DFT results

Formula, Space group, System, Theory, Remark, Result
(122) Mn₇Ni₂Al₇ surface, Pmmm, -, RPBE, -, ΔE_H (RPBE) -0.67 eV; ΔE_N (RPBE) -0.89 eV; hydrogen adsorption energy minus nitrogen adsorption energy calculated with the RPBE functional 0.22 eV
(10-10) D019 Fe₃Ge surface, P6₃/mmc, slab: large, RPBE, -, ΔE_H (RPBE) -0.49 eV; ΔE_N (RPBE) -0.20 eV; hydrogen adsorption energy minus nitrogen adsorption energy calculated with the RPBE functional -0.29 eV
(101) PtGaSi surface, P4/nmm, -, RPBE, -, ΔE_H (RPBE) -0.18 eV; energy of adsorption of CO (GGA-RPBE) -0.33 eV; RPBE adsorption energy of H relative to that of CO 0.15 eV
Mg5Pd2Pt4Tl, P4/mmm, (001) surface, RPBE, -, ΔE_H (RPBE) 0.03 eV
(100) MoFe₇As₁₆ surface, P2/m, slab: large, RPBE, -, ΔE_H (RPBE) -0.09 eV; ΔE_N (RPBE) 0.14 eV; hydrogen adsorption energy minus nitrogen adsorption energy calculated with the RPBE functional -0.23 eV
(111) CoZn₃ surface, Pm-3m, slab: large, RPBE, relaxed again to a volume 8% larger than its try's, ΔE_H (RPBE) -0.18 eV; energy of adsorption of CH₃ (GGA-RPBE) 1.11 eV; RPBE adsorption energy of H relative to that of CH₃ -1.29 eV
(021) HfGeSi surface, Cmcm, -, RPBE, -, ΔE_H (RPBE) 0.10 eV
CoGe2, Fm-3m, "(111) surface, slab: large", RPBE, -, ΔE_H (RPBE) -0.09 eV; ΔE_S (RPBE) -0.43 eV; hydrogen adsorption energy minus sulfur adsorption energy calculated with the RPBE functional 0.34 eV
Pt₅Ga₂, Ibam, -, RPBE, -, ΔE_H (RPBE) -0.36 eV; energy of adsorption of OH (GGA-RPBE) 0.39 eV; RPBE adsorption energy of H relative to that of OH -0.76 eV
(10-1) NiAlO₂ surface, C2/m, -, RPBE, -, ΔE_H (RPBE) -0.07 eV; energy of adsorption of OH (GGA-RPBE) 0.09 eV; RPBE adsorption energy of H relative to that of OH -0.16 eV
BiIrSe, P213, (100) surface, RPBE, -, ΔE_H (RPBE) -0.39 eV
Tl₇Pb₁₅Bi₅O, R3m, -, RPBE, relaxed again to a volume 10% larger than its try's, ΔE_H (RPBE) -0.45 eV; energy of adsorption of OH (GGA-RPBE) 0.22 eV; RPBE adsorption energy of H relative to that of OH -0.67 eV